Simulation summary

compound & symmetry & case & theory & remark & result \\
\hline
SnAu$_4$Mg$_2$ & C2/m & $\mathrm{V_{Sn}}^{0}$, 42-atom cell & SOGGA & - & electronic DOS in a window of about ±0.4 eV centered on the Fermi energy 0.308 states/eV per atom \\
Rh$_3$Ge$_2$ & P$\bar{3}$m1 & $\mathrm{Al_{Ge}}$, 1 in 12 & optB86b-vdW & doubtful & electronic DOS in a window of about ±0.4 eV centered on the Fermi energy 0.338 states/eV per atom \\
Nb$_2$Ta$_2$Ti$_3$N$_7$ & Cm & - & optB88-vdW & - & electronic DOS in a window of about ±0.4 eV centered on the Fermi energy 0.511 states/eV per atom \\
Sc3SnN2 & P63/mmc & neutral Sn interstitial, 36-atom cell & r²SCAN+SOC & - & electronic DOS in a window of about ±0.4 eV centered on the Fermi energy 0.265 states/eV per atom \\
PdPtFe$_2$Si$_2$ & P4mm & - & AM05 & - & electronic DOS in a window of about ±0.4 eV centered on the Fermi energy 0.686 states/eV per atom; spin polarization near E$_F$ -67.97 %; maximum local spin moment 1.863 μ_B \\
Au$_2$Nb & P6/mmm & $\mathrm{Pb_{Nb}}$, 1 in 9 & MVS & - & electronic DOS in a window of about ±0.4 eV centered on the Fermi energy 0.472 states/eV per atom \\
Mn3Co & P63/mmc & Ni substituting for Mn, 1 in 18 & r2SCAN & - & electronic DOS in a window of about ±0.4 eV centered on the Fermi energy 1.039 states/eV per atom \\
ZrSc$_2$S$_3$ & P6$_3$/mmc & - & AM05 & - & electronic DOS in a window of about ±0.4 eV centered on the Fermi energy 0.477 states/eV per atom \\
Al$_3$CoMg$_2$ & P6$_3$/mmc & - & WC & - & electronic DOS in a window of about ±0.4 eV centered on the Fermi energy 0.507 states/eV per atom \\
D022 Al$_3$Ti & - & Ti-site vanadium, 1 in 9 & r2SCAN & - & electronic DOS in a window of about ±0.4 eV centered on the Fermi energy 0.405 states/eV per atom \\
CrMo$_2$NbN$_4$ & P3m1 & $\mathrm{Ta_{Nb}}$, 1 in 4 & r²SCAN+SOC & - & electronic DOS in a window of about ±0.4 eV centered on the Fermi energy 0.501 states/eV per atom \\
potarite (HgPd) & - & $\mathrm{Au_{Pd}}$, 10% Au & r2SCAN & - & electronic DOS in a window of about ±0.4 eV centered on the Fermi energy 0.295 states/eV per atom \\